Task: estimate the MS2 result for Si₂CGe (P4̄m2) (remark: doubtful: it includes the strain energy of another functional's geometry).
Answer: heat of formation 0.36 eV atom⁻¹

Task: estimate the PBE+U result for KV6O15F (Amm2).
Answer: a-axis length 3.681 Å, b 10.07 Å and c 14.71 Å

Task: estimate the HSE06@PBE result for LaYAl₂O₆ (I4̄2m) (at 16 GPa).
Answer: calculated energy gap 5.49 eV

Q: What does DFT (PBEsol) give for HfZr₂Cr (Pmmm) (biaxial ε_∥ = -2%, (010) plane)?
A: The net magnetization is 0.46 μB per atom.

Task: estimate the r2SCAN meta-GGA result for wurtzite zinc sulphide (P6₃mc) (ε_biax = +2% in the (0001) plane, all other strains zero).
Answer: mean nearest-neighbour (NN) spacing 2.357 Å, minimum first-shell coordination distance d_min of Zn 2.357 Å and maximum distance from Zn to its first-shell neighbors 2.367 Å

Task: estimate the HSE06 hybrid DFT result for SnGe2O6 (C222) (at 8 GPa).
Answer: calculated min. direct gap 3.657 eV

Task: estimate the PBE+U result for Na2NiSe2O6 (R-3m).
Answer: heat of formation -1.55 eV atom⁻¹

Q: What does vdW-DF2 give for MnFeNiO₄ (Imma)?
A: The density of states N(E) averaged over approximately E_F ± 0.4 eV is 0.315 states/eV per atom, the spin polarization near E_F is 86.24 % and the largest local spin magnetic moment μ_spin is 3.482 μ_B.

Task: estimate the r2SCAN meta-GGA result for Co₆Ge₂Si (P6̄).
Answer: density of states N(E) averaged over approximately E_F ± 0.2 eV 0.767 states/eV per atom, spin polarization near E_F -62.03 % and largest local spin magnetic moment μ_spin 1.350 μ_B

Q: What does DFT (PBE) give for Mg₂TlAl (F4̄3m)?
A: The volume per atom is 23.1 Å3/atom.

Task: estimate the DFT (PBEsol) result for zinc gallium selenide (ZnGa₂Se₄) (Ama2) (biaxial ε_∥ = -1%, (001) plane).
Answer: a-axis length 7.703 Å, b 7.692 Å, c 11.00 Å, D_calc 5.305 g cm⁻³, mean nearest-neighbour (NN) spacing 2.401 Å and minimum first-shell coordination distance d_min of Se 2.365 Å
Experimentally, unstrained ZnGa2Se4 (phase not stated) has a density of 5.21 g/cm³ (structure assignment uncertain).

Task: estimate the DFT (PBE) result for Sn₂ZrTiO₆ (Pmm2) (+1% axial strain in the [001] direction).
Answer: volume per atom 14.5 Å3/atom

Q: What does r2SCAN meta-GGA give for Ca2In2O5 (I4/mmm) (remark: doubtful: the k-mesh, or the interpolation on it, may be too coarse)?
A: The shear modulus (VRH average) is 47.32 GPa, the E_VRH is 120.2 GPa and the Poisson's ratio (Hill) is 0.271.

Task: estimate the rigid-ion Morse (force field) result for Sr₂TiZrO₆ (Fm3̄m).
Answer: volume per atom 13.1 Å3/atom

Q: What does DFT (PBEsol) give for W₂Mo₂Ru₃Rh (Pm)?
A: The heat of formation is 0.03 eV atom⁻¹.

Q: What does WC give for Ga₅P₄As (I4̄m2)?
A: The hole conductivity effective mass (directional harmonic mean) is 0.180 m₀.

Task: estimate the DFT-LDA result for NbVSe₄ (P6̄m2).
Answer: density of states N(E) averaged over approximately E_F ± 0.2 eV 0.780 states/eV per atom, spin polarization near E_F -16.82 % and largest local spin magnetic moment μ_spin 0.683 μ_B

Task: estimate the SevenNet-l3i5 (machine-learned potential) result for HfZrTi2O8 (P-4m2).
Answer: volume per atom 10.8 Å3/atom

Q: What does r2SCAN meta-GGA give for Ni₃SSe₂ (P3m1) (remark: doubtful: it includes the strain energy of another functional's geometry)?
A: The heat of formation is -0.27 eV atom⁻¹.

Q: What does WC give for Sn5S4Se (I4/mmm) (remark: doubtful: it includes the strain energy of another functional's geometry)?
A: The heat of formation is -0.46 eV atom⁻¹.

Task: estimate the DFT (PBE) result for Fe₃CoB₂ (Fmm2) (+2.4% axial strain in the [010] direction).
Answer: calculated energy gap 0.00 eV

Q: What does DFT (PBE) give for Ru₂CoNiAl₄ (R3̄m)?
A: The calculated energy gap is 0.00 eV.

Task: estimate the r2SCAN meta-GGA result for Cd₃ZnS₄ (P3m1).
Answer: volume per atom 24.0 Å3/atom

Task: estimate the DFT (PBEsol) result for KAl₄O₆I (P6/mmm).
Answer: volume per atom 20.2 Å3/atom